r²SCAN predicts that a freestanding NW (wire axis ∥ [110], D = 1.21 nm) of cubic IrAl (space group Pm-3m) (36 atoms per repeat, as Al18Ir18) has a share of the bulk's bonds lost in the ideal cut (bonds of up to 3.11 Å) of 22 % and a share of undercoordinated atoms in the ideal cut of 67 %.

r²SCAN predicts that a freestanding NW (wire axis ∥ [110], D = 1.29 nm) of tetragonal NbAs (space group I41md) (36 atoms per repeat, as Nb18As18) has a share of the bulk's bonds lost in the ideal cut (bonds of up to 3.16 Å) of 18 % and a share of undercoordinated atoms in the ideal cut of 56 %.

PBEsol gives a freestanding NW (wire axis ∥ [111], D = 1.26 nm) of cubic CoAl (space group Pm-3m) (54 atoms per repeat, as Al27Co27) a share of the bulk's bonds lost in the ideal cut (bonds of up to 2.93 Å) of 19 % and a share of undercoordinated atoms in the ideal cut of 56 %.

r²SCAN predicts that a freestanding NW (wire axis ∥ [111], D = 1.73 nm) of cubic Ta (space group Im-3m) (37 atoms per repeat) has a share of the bulk's bonds lost in the ideal cut (bonds of up to 3.44 Å) of 16 % and a share of undercoordinated atoms in the ideal cut of 49 %.

r²SCAN predicts that a free-standing 1.97 nm diameter [111] nanowire of Nb (space group Im-3m) (48 atoms per repeat) has a share of the bulk's bonds lost in the ideal cut (bonds of up to 3.45 Å) of 14 % and a share of undercoordinated atoms in the ideal cut of 44 %.

r²SCAN predicts that a freestanding NW (wire axis ∥ [2-1-10], D = 0.48 nm) of hexagonal MoP (space group P-6m2) (4 atoms per repeat, as Mo2P2) has a share of the bulk's bonds lost in the ideal cut (bonds of up to 2.94 Å) of 50 % and a share of undercoordinated atoms in the ideal cut of 100 %.

r²SCAN predicts that a freestanding NW (wire axis ∥ [100], D = 0.59 nm) of cubic RhSi (space group P213) (10 atoms per repeat, as Rh5Si5) has a share of the bulk's bonds lost in the ideal cut (bonds of up to 2.98 Å) of 45 % and a share of undercoordinated atoms in the ideal cut of 100 %.

r²SCAN predicts that a freestanding NW (wire axis ∥ [110], D = 1.27 nm) of cubic Mo (space group Im-3m) (36 atoms per repeat) has a share of the bulk's bonds lost in the ideal cut (bonds of up to 3.28 Å) of 22 % and a share of undercoordinated atoms in the ideal cut of 67 %.

r²SCAN predicts that a freestanding NW (wire axis ∥ [100], D = 1.48 nm) of tetragonal CuAl2 (space group I4/mcm) (72 atoms per repeat, as Al48Cu24) has a share of the bulk's bonds lost in the ideal cut (bonds of up to 3.06 Å) of 17 % and a share of undercoordinated atoms in the ideal cut of 50 %.

r²SCAN predicts that a freestanding NW (wire axis ∥ [111], D = 0.59 nm) of cubic CoSi (space group P213) (20 atoms per repeat, as Co10Si10) has a share of the bulk's bonds lost in the ideal cut (bonds of up to 2.75 Å) of 39 % and a share of undercoordinated atoms in the ideal cut of 90 %.

r²SCAN predicts that a freestanding NW (wire axis ∥ [100], D = 0.61 nm) of tetragonal NbP (space group I41md) (6 atoms per repeat, as Nb3P3) has a share of the bulk's bonds lost in the ideal cut (bonds of up to 3.06 Å) of 33 % and a share of undercoordinated atoms in the ideal cut of 100 %.

r²SCAN gives a freestanding NW (wire axis ∥ [111], D = 1.68 nm) of cubic Al3Sc (space group Pm-3m) (92 atoms per repeat, as Al69Sc23) a share of the bulk's bonds lost in the ideal cut (bonds of up to 3.47 Å) of 17 % and a share of undercoordinated atoms in the ideal cut of 54 %.